DFT results

Compound & Space group & Case & experiment & Functional & Remark & Result \\
\hline
willemite-II Si3N4 & I-43d & +2% biaxial strain in the (001) plane & unstrained Si3N4 (amorphous): band gap = 5.0 eV (stoichiometric) & PBE & - & calculated bandgap 3.89 eV \\
SiGeSeS$_3$ & P1 & - & - & PET-MAD-S 1.6 (machine-learned potential) & - & bulk modulus 26 GPa \\
Zr2InC MAX phase & P63/mmc & -1.5% biaxial strain in the (0001) plane & - & MACE-MPA-0 (machine-learned potential) & - & volume per atom 18.0 Å³ per atom \\
Pd$_2$Si (palladium silicide) & P6$_3$/mmc & at 20 gigapascals & - & WC & - & near-Fermi-level density of states (DOS, window half-width ≈ 0.2 eV) 0.401 states/eV per atom \\
HfZrO$_4$ (HZO) & P$\bar{4}$m2 & +3% [001] uniaxial strain & - & PBE & without LO-TO splitting & top zone-centre optical mode 641 cm⁻¹ \\
FeCoB & Fmmm & +1.6% biaxial strain in the (100) plane & - & PBEsol & - & volume per atom 8.7 Å³ per atom \\
delta3-molybdenum mononitride & - & +0.75% isotropic strain within the (0001) plane & - & PET-OMAD-S (machine-learned potential) & - & total energy per atom referenced to zero strain 1.811 meV per atom; mean biaxial stress (tension positive) 3.853 GPa \\
TlInSSe & P4/mmm & +3.6% isotropic strain within the (100) plane & - & r2SCAN+D3(BJ) & - & near-Fermi-level density of states (DOS, window half-width ≈ 0.2 eV) 0.503 states/eV per atom; average Fermi velocity 7.078 10⁵ m/s \\